crystal & space group & case & theory & remark & result \\
\hline
Sc5CSe4 & I4/m & neutral C interstitial, 30-atom cell, from the pure elements & BEEF-vdW & doubtful: it includes the strain energy of another functional's geometry & energy of formation -0.60 eV \\
triclinic ordered Ta1.5Nb0.5O5 & P1 & neutral O vacancy (site 1 of 10), 28-atom cell & HSE06 & - & average nearest-neighbor outward relaxation at the defect site -0.141 Å; max. displacement of host atoms 0.249 Å \\
ZrMo2Se4Te2 & Cm & sheet, 1 layer & HSE06+D3(BJ) & - & theoretical VBM–CBM gap 0.39 eV \\
trigonal RbNaIrF6 & P312 & - & HSE06 & - & theoretical maximum bandgap in the neighbourhood of the Fermi energy 2.676 eV; theoretical energy gap between occupied and unoccupied states 2.145 eV; largest local magnetic moment (spin contribution) 0.641 Bohr magnetons \\